At the r2SCAN level, PbBeZnSe3 (space group P3m1) shows a calculated bandgap of 0.42 eV.
According to PBEsol, Zr3Ti3GaBi2 (space group P-62m) (+2.4% biaxial strain in the (0001) plane, other dimensions held) has a calculated bandgap of 0.00 eV.
At the PBEsol level, IrCu7 (space group P4/mmm) (+3.6% shear strain between [100] and [001]) shows a calculated bandgap of 0.00 eV.
According to rev-vdW-DF2, Mg3HfRh8 (space group P3m1) has a calculated bandgap of 0.00 eV.
At the r²SCAN+rVV10 level, ordered FeCl0.5I2.5 (space group Amm2) shows a calculated bandgap of 0.00 eV.
At the HSEsol level, Zr2CrMnCo2 (space group Cmcm) (+3% biaxial strain in the (100) plane, other dimensions held) shows a calculated bandgap of 0.00 eV.
According to HSE12, ZrTiFe2Ir2Al2 (space group P-4m2) has a calculated bandgap of 2.11 eV.
At the vdW-DF2 level, ordered PdTe0.5Se1.5 (space group Pc) (+1.5% biaxial strain in the (010) plane) shows a calculated bandgap of 0.00 eV.